Crystal	Symmetry	Case	Method	Seebeck coefficient at 600 K (doping 1e+18 per cm³) [μV/K]	Seebeck coefficient at 600 K (doping 1e+19 per cm³) [μV/K]	Seebeck coefficient at 600 K (doping 1e+20 per cm³) [μV/K]	Seebeck coefficient at 600 K (doping 1e+21 per cm³) [μV/K]
Hg(NH2)Cl	Pmma	holes	r²SCAN + spin-orbit coupling	694	496	301	128